Computed values

We ran BEEF-vdW on AlZn2Pd3Zr3 (space group Cm) and found that its N(E) within ~0.4 eV of EF is 0.718 states/eV per atom.

When CoKRb2H6(110) surface (space group Fm-3m) (t_film = 5.9 Å) is calculated with r2SCAN+rVV10, the CBM depth below vacuum is 1.08 eV.